Calculated properties

HSE06 run on Ti2In2O7 (space group C2/m, No. 12) finished: shortest interatomic distance d_min = 1.791 Å
r2SCAN run on Cu3SrGe2 (space group C2/m, No. 12) finished: shortest interatomic distance d_min = 2.379 Å
HSE06 run on Pb2RuBiO6 (space group P21/c) (remark: not the ground state) finished: shortest interatomic distance d_min = 1.941 Å
HSE06 run on IrSiTe (space group P21/c, No. 14) finished: shortest interatomic distance d_min = 2.361 Å
r2SCAN run on Ca2Zr3O8 (space group C2/m) finished: shortest interatomic distance d_min = 2.046 Å
r2SCAN run on TiNb5C6 (space group C2/m, No. 12) finished: shortest interatomic distance d_min = 2.200 Å
r2SCAN run on Pd8Si2P (space group C2/m, No. 12) finished: shortest interatomic distance d_min = 2.321 Å
r2SCAN run on La5Ir2Zn5 (space group C2/m) finished: shortest interatomic distance d_min = 2.584 Å
r2SCAN run on Al3Cu2Sr4 (space group C2/m, No. 12) finished: shortest interatomic distance d_min = 2.513 Å
PBEsol run on IrBi2 (space group C2/m) finished: shortest interatomic distance d_min = 2.759 Å
HSE06 run on ordered GeSe0.5Te0.5 (space group Cm, No. 8) finished: shortest interatomic distance d_min = 2.631 Å
r2SCAN run on AuKCl2 (space group C2/m, No. 12) finished: shortest interatomic distance d_min = 2.275 Å
r2SCAN run on Al2PdPt8 (space group C2/m, No. 12) finished: shortest interatomic distance d_min = 2.588 Å
r2SCAN run on lanthanum diselenide (space group P21/c, No. 14) finished: shortest interatomic distance d_min = 2.475 Å
r2SCAN run on PbLi2Rb2O4 (space group C2/m, No. 12) finished: shortest interatomic distance d_min = 1.933 Å
r2SCAN run on In2B2As3Sb (space group Cm, No. 8) finished: shortest interatomic distance d_min = 2.091 Å